DFT results

1. AgIrSn4 (P4/mmm, no. 123): MS-B86bl density of states N(E) averaged over approximately EF ± 0.2 eV 0.372 states/eV per atom
2. delta′-NTi2, biaxially strained by +2% in the (001) plane, cell otherwise fixed: rSCAN density of states N(E) averaged over approximately EF ± 0.2 eV 0.451 states/eV per atom
3. Se2Ta (R-3m, no. 166), biaxially strained by +3% in the (0001) plane, cell otherwise fixed: HSE06+D3(BJ) density of states N(E) averaged over approximately EF ± 0.2 eV 0.482 states/eV per atom, Fermi velocity averaged over the Fermi surface 5.704 10⁵ m/s, strain energy 20.08 meV/atom, mean in-plane stress σ∥ (positive = tensile) 5.016 GPa
4. Pd4Se (P-42_1c, no. 114), biaxial ε∥ = -1%, (001) plane: r²SCAN+SOC density of states N(E) averaged over approximately EF ± 0.2 eV 0.460 states/eV per atom, strain energy 1.371 meV/atom, mean in-plane stress σ∥ (positive = tensile) -1.309 GPa
5. AgAlCu2 (P2/m, no. 10), lattice parameters set to NiAgCu2 values: MS0 density of states N(E) averaged over approximately EF ± 0.2 eV 0.283 states/eV per atom, Fermi velocity averaged over the Fermi surface 9.163 10⁵ m/s
6. CSn5 (I-4m2, no. 119): r²SCAN density of states N(E) averaged over approximately EF ± 0.2 eV 0.313 states/eV per atom
7. CuAsSe (P-3m1): WC density of states N(E) averaged over approximately EF ± 0.2 eV 0.306 states/eV per atom
8. TiV4W (F-43m, no. 216), biaxial ε∥ = +2%, (001) plane: HSEsol (remark: doubtful: the cells may differ in a second way, such as a distortion that only some of them made, so their differences needn't come from the stated change) density of states N(E) averaged over approximately EF ± 0.2 eV 0.607 states/eV per atom, strain energy -1.792 meV/atom, mean in-plane stress σ∥ (positive = tensile) 2.804 GPa
9. Ta2V2CN (P-3m1): LDA density of states N(E) averaged over approximately EF ± 0.2 eV 0.485 states/eV per atom
10. B4Nb3 (Immm, no. 71), biaxial ε∥ = -0.8%, (100) plane: r²SCAN+SOC density of states N(E) averaged over approximately EF ± 0.2 eV 0.275 states/eV per atom, strain energy 2.647 meV/atom, mean in-plane stress σ∥ (positive = tensile) -5.168 GPa
11. FeO6Y2Zn (R-3, no. 148), lattice parameters set to La2FeZnO6 values: PBEsol+SOC density of states N(E) averaged over approximately EF ± 0.2 eV 0.600 states/eV per atom, maximum local spin moment 1.738 Bohr magnetons, magnitude of the largest atomic orbital magnetic moment 0.113 Bohr magnetons
12. SrAu2CuGe (Imm2), on the lattice of SrAu2AgGe: r²SCAN density of states N(E) averaged over approximately EF ± 0.2 eV 0.406 states/eV per atom, orientationally averaged unscreened plasma frequency 4.736 eV, ρ0λ averaged over transport directions 16.26 10⁻¹⁶ Ω m²
13. La3AlS (Pm-3m), on the lattice of La3ScS: HSE06 density of states N(E) averaged over approximately EF ± 0.2 eV 0.456 states/eV per atom
14. Ag2AlLu (Fm-3m, no. 225): r²SCAN density of states N(E) averaged over approximately EF ± 0.2 eV 0.329 states/eV per atom, Fermi velocity averaged over the Fermi surface 7.463 10⁵ m/s, orientationally averaged unscreened plasma frequency 5.271 eV, ρ0λ averaged over transport directions 13.96 10⁻¹⁶ Ω m²
15. Ag2PbS2Te2Zn (Fmm2, no. 42): LDA density of states N(E) averaged over approximately EF ± 0.2 eV 0.378 states/eV per atom
16. A15 AuTa3, ε_[001] = +1%, uniaxial: HSE06 density of states N(E) averaged over approximately EF ± 0.2 eV 1.081 states/eV per atom, strain energy 1.935 meV/atom, uniaxial stress σ (positive in tension) 3.598 GPa
17. GaLa4Mg3 (R-3m, no. 166), ε_[1-100] = +3%, uniaxial: HSEsol density of states N(E) averaged over approximately EF ± 0.2 eV 0.882 states/eV per atom, strain energy 4.928 meV/atom, uniaxial stress σ (positive in tension) 1.743 GPa
18. In2NSb (Pmc2_1, no. 26): PBEsol density of states N(E) averaged over approximately EF ± 0.2 eV 0.247 states/eV per atom
19. YCu4Al2 (I4/mmm): r²SCAN density of states N(E) averaged over approximately EF ± 0.2 eV 0.364 states/eV per atom
20. AgPt2Zn (Pmmm, no. 47): PBEsol density of states N(E) averaged over approximately EF ± 0.2 eV 0.347 states/eV per atom, Fermi velocity averaged over the Fermi surface 7.890 10⁵ m/s, Voigt–Reuss–Hill shear modulus 48.49 GPa, Young's modulus E in the Hill approximation 134.3 GPa, orientationally averaged unscreened plasma frequency 6.824 eV, ρ0λ averaged over transport directions 9.621 10⁻¹⁶ Ω m²
21. GaNiSb (R-3m, no. 166): r²SCAN density of states N(E) averaged over approximately EF ± 0.2 eV 0.395 states/eV per atom, orientationally averaged unscreened plasma frequency 5.897 eV, Drude ħω_p (ab-plane component) 5.771 eV, c-axis Drude plasma frequency 6.140 eV, ρ0λ averaged over transport directions 11.66 10⁻¹⁶ Ω m², product of resistivity and electron mean free path in the ab plane 12.34 10⁻¹⁶ Ω m²
22. CoSi2Zr2 (C2/m, no. 12): HSE06 density of states N(E) averaged over approximately EF ± 0.2 eV 0.461 states/eV per atom
23. AuCa2Pt (Amm2, no. 38): PBEsol density of states N(E) averaged over approximately EF ± 0.2 eV 0.358 states/eV per atom, Fermi velocity averaged over the Fermi surface 6.191 10⁵ m/s, orientationally averaged unscreened plasma frequency 4.499 eV, ρ0λ averaged over transport directions 18.15 10⁻¹⁶ Ω m²
24. B27 SiTi: HSE06 density of states N(E) averaged over approximately EF ± 0.2 eV 0.179 states/eV per atom
25. InLi2Mg (Fm-3m, no. 225): r²SCAN density of states N(E) averaged over approximately EF ± 0.2 eV 0.283 states/eV per atom, Fermi velocity averaged over the Fermi surface 10.58 10⁵ m/s, orientationally averaged unscreened plasma frequency 6.738 eV, ρ0λ averaged over transport directions 11.61 10⁻¹⁶ Ω m²
26. CaLaRu2Sn2 (P4mm, no. 99), biaxially strained by +4.5% in the (001) plane, cell otherwise fixed: mBEEF density of states N(E) averaged over approximately EF ± 0.2 eV 0.554 states/eV per atom, strain energy 56.18 meV/atom, mean in-plane stress σ∥ (positive = tensile) 7.785 GPa
27. AuCaCuLa (P3m1, no. 156): HSE03+SOC density of states N(E) averaged over approximately EF ± 0.2 eV 0.760 states/eV per atom, Fermi velocity averaged over the Fermi surface 3.258 10⁵ m/s
28. BaLa2YRu (P4/mmm): PBEsol density of states N(E) averaged over approximately EF ± 0.2 eV 1.276 states/eV per atom, Voigt–Reuss–Hill shear modulus 18.46 GPa, Young's modulus E in the Hill approximation 48.16 GPa, elastic stiffness c11 72.11 GPa, elastic stiffness c12 27.06 GPa, elastic stiffness c13 25.28 GPa
29. CdSeSnTe (R-3m, no. 166): AM05+U+SOC density of states N(E) averaged over approximately EF ± 0.2 eV 0.128 states/eV per atom
30. BiO2Y2 (I4/mmm, no. 139), biaxial ε∥ = +2.4%, (100) plane: WC density of states N(E) averaged over approximately EF ± 0.2 eV 0.125 states/eV per atom
31. Al2Ti (P2/m, no. 10): GAM density of states N(E) averaged over approximately EF ± 0.2 eV 0.598 states/eV per atom, orientationally averaged unscreened plasma frequency 3.803 eV, ρ0λ averaged over transport directions 14.12 10⁻¹⁶ Ω m²
32. Cu2Se3SnTeZn (Cm, no. 8), biaxial ε∥ = -2.4%, (001) plane: PBEsol density of states N(E) averaged over approximately EF ± 0.2 eV 0.083 states/eV per atom, strain energy 6.076 meV/atom, mean in-plane stress σ∥ (positive = tensile) -1.726 GPa